First-principles data

crystal; space group; case; experiment; theory; result
TaSiC2; P63mc; Sb substituting for Ta, 12.5% Sb; -; PBEsol; average DOS within approximately ±0.4 eV of the Fermi level 0.358 states/eV per atom
(100) In2GaN3 surface; Cmc21, #36; 10.4 Å film; -; PBEsol; CBM depth below vacuum 4.8 eV
MoO2Br2; Cc; sheet, 1 layer; -; rev-vdW-DF2; directionally averaged hole effective mass (harmonic mean) 1.140 m_e
(111) face-centered cubic Sn surface; -; 8.4 Å film; Sn (I41/amd): mean surface energy 0.69 J/m²; PET-OMat-S (machine-learned potential); γ_surf 0.2 J m⁻²